At the r²SCAN+SOC level, Li substituting for Mg (8-fold site) in Mg4Au5Cu (space group P4/mmm) (1 in 16) (remark: doubtful: it includes the strain energy of another functional's geometry) shows a ΔE_sub of 0.14 eV.
At the HSEsol level, the (010) surface of NiCu4Al2 (space group Cm) (5.4 Å film) shows a workfunction of 4.41 eV.